{"compound": "monoclinic Zr6Au2Cu", "space_group": "C2/m, No. 12", "method": "EAM (force field)", "remark": "doubtful: it relaxed to a cell whose proportions differ from the given one's by over 8%", "K0 [GPa]": 116}
{"compound": "trigonal TaMoSe4", "space_group": "P-3m1, No. 164", "method": "PBE+D3(BJ)", "lattice constant a [Å]": 3.352, "length of lattice vector c [Å]": 25.33, "ρ_calc [g/cc]": 7.987, "mean nearest-neighbor separation [Å]": 2.561}
{"compound": "magnesium oxide (MgO)", "system": "-1.5% strain applied along the [110] axis", "lab value": "unstrained MgO (Fm-3m): static permittivity = 9.65", "method": "DFT-PBE", "εs": 10}
{"compound": "tetragonal Gd2Ir5NiC2", "space_group": "P4/mbm, No. 127", "method": "PBE+U", "mean atomic volume [Å³/atom]": 14}
{"compound": "monoclinic WMo2VTe8", "space_group": "Pm, No. 6", "system": "(001) in-plane biaxial strain of -1%", "method": "PBE+D3(BJ)", "distance from tellurium to the furthest atom in its first coordination sphere [Å]": 2.799, "lattice strain perpendicular to the (001) planes [%]": 0.832}
{"compound": "tetragonal BiSc2InN4", "space_group": "P4/mmm, No. 123", "method": "DFT-r2SCAN", "remark": "doubtful: it includes the strain energy of another functional's geometry", "formation energy [eV per atom]": -0.7}
{"compound": "pyrite-type ruthenium ditelluride", "system": "(001) in-plane biaxial strain of +1%", "lab value": "unstrained RuTe2 (pyrite, Pa-3): density = 9.066 g/cm³", "method": "DFT-PBE", "ρ_calc [g/cc]": 8.619, "mean nearest-neighbor separation [Å]": 2.679, "minimum first-shell coordination distance d_min of Ru [Å]": 2.679, "distance from ruthenium to the furthest atom in its first coordination sphere [Å]": 2.697, "lattice strain perpendicular to the (001) planes [%]": -0.372}
{"compound": "Sn", "space_group": "Pm-3m", "method": "DFT-PBEsol", "average DOS within approximately ±0.2 eV of the Fermi level [states/eV per atom]": 0.555, "mean carrier speed at the Fermi energy [10⁵ m/s]": 13.34}
{"compound": "hexagonal ZrIr3B2", "space_group": "P6/mmm, No. 191", "method": "DFT (LDA)", "remark": "doubtful: it includes the strain energy of another functional's geometry", "formation energy [eV per atom]": -0.6}
{"compound": "triclinic Se5S", "space_group": "P1, No. 1", "method": "rev-vdW-DF2", "mean atomic volume [Å³/atom]": 25}
{"compound": "trigonal ordered ZnSe0.5Te0.5", "space_group": "P3m1, No. 156", "lab value": "ZnSe0.5Te0.5 (alloy, F-43m): band gap = 2.12 eV", "method": "GW (G₀W₀@PBE)", "computed band gap [eV]": 1.5}
{"compound": "hexagonal titanium carbide (TiC)", "space_group": "P63/mmc, No. 194", "system": "(10-10) plane strained biaxially by +2%, remaining dimensions unchanged", "method": "DFT-PBE", "average DOS within approximately ±0.2 eV of the Fermi level [states/eV per atom]": 0.122}
{"compound": "orthorhombic ordered Ba0.5Ca0.5AuSi", "space_group": "Pmm2, No. 25", "system": "-1.5% strain applied along the [001] axis", "method": "DFT-PBEsol", "computed band gap [eV]": 0.0}
{"compound": "B2 TiRu", "method": "DFT-PBE", "average DOS within approximately ±0.2 eV of the Fermi level [states/eV per atom]": 0.274, "mean carrier speed at the Fermi energy [10⁵ m/s]": 6.340, "Voigt–Reuss–Hill shear modulus [GPa]": 107.9, "VRH Young's modulus [GPa]": 277.8, "stiffness matrix element C11 [GPa]": 416.4, "stiffness matrix element C12 [GPa]": 117.6}
{"compound": "trigonal Pb3ZrTi2O9", "space_group": "P-3m1, No. 164", "method": "MACE-MPA-0 (machine-learned potential)", "K0 [GPa]": 123}
{"compound": "trigonal PbZnI4", "space_group": "P3m1, No. 156", "system": "(0001) in-plane biaxial strain of +2.4%", "method": "GLLB-SC", "effective mass of electrons [m_0]": 0.54}